Simulation summary

| crystal | case | theory | remark | result |
|---|---|---|---|---|
| wurtzite Al0.83Sc0.17N doped with 4.17% La on the cation sites | fully relaxed, single Al38Sc8La2N48 SQS, single domain | r²SCAN+rVV10 | this method missed its lab check | d33 9.8 pm/V; d31 -4.0 pm/V; d15 -4.1 pm/V; d33,f (clamped film, along c) 6.41 pm/V |
| wurtzite ZnO doped with 75% Mg on the cation sites | fully relaxed, single Mg36Zn12O48 SQS, single domain | r²SCAN+rVV10 | this method missed its lab check | d33 25.4 pm/V; d31 -10.4 pm/V; d15 -7.8 pm/V; d33,f (clamped film, along c) 11.36 pm/V |
| wurtzite GaN co-doped with Li (16.7% of cation sites) and Nb (16.7% of cation sites) | fully relaxed, single Ga32Li8Nb8N48 SQS, single domain | HSE06 | the same calculation in r2SCAN+rVV10 missed its lab check | d33 6.1 pm/V; d31 -2.3 pm/V; d15 -2.3 pm/V; d33,f (clamped film, along c) 4.09 pm/V |
| Pca2₁ ZrO2 with 6.25% Sc on cation sites and 3.12% F on anion sites | mechanically free, single Zr30Sc2O62F2 SQS, monodomain, long axis as 1, polarization as 3, sign of P taken from the fluorite reference | r2SCAN | not checked against measurements | d33 -1.6 pm/V; d31 -3.8 pm/V; d32 -2.9 pm/V; d15 -4.0 pm/V; d24 7.8 pm/V; d33,f (clamped film, along c) -3.58 pm/V |
| wurtzite Al0.75Sc0.25N with Si on 18.8% of the cation sites and compensating vacancies on 6.25% of the cation sites | stress-free, one quasi-random Al24Sc12Si9N48 cell, single domain | HSE06 | the same calculation in r2SCAN+rVV10 missed its lab check | d33 20.7 pm/V; d31 -6.5 pm/V; d15 -1.7 pm/V; d33,f (clamped film, along c) 13.47 pm/V |
| wurtzite AlN co-doped with Ca (12.5% of cation sites) and Ge (12.5% of cation sites) | fully relaxed, single Al36Ca6Ge6N48 SQS, single domain | r2SCAN | the same calculation in r2SCAN+rVV10 missed its lab check | d33 5.7 pm/V; d31 -2.4 pm/V; d15 -3.6 pm/V; d33,f (clamped film, along c) 4.13 pm/V |
| polar orthorhombic (Pca21) HfO2 with Ni on 6.25% of the cation sites and compensating vacancies on 3.12% of the O sites | stress-free, one quasi-random Hf30Ni2O62 cell, single domain, axis 1 the long one and 3 along the polarization as counted from fluorite | HSE06 | not checked against measurements | d33 -0.8 pm/V; d31 -2.6 pm/V; d32 -1.6 pm/V; d15 -1.8 pm/V; d24 6.3 pm/V; d33,f (clamped film, along c) -1.98 pm/V |
| wurtzite AlN co-doped with Sr (8.33% of cation sites) and Si (8.33% of cation sites) | fully relaxed, single Al40Sr4Si4N48 SQS, single domain | r²SCAN+rVV10 | this method missed its lab check | d33 5.1 pm/V; d31 -2.1 pm/V; d15 -4.1 pm/V; d33,f (clamped film, along c) 3.71 pm/V |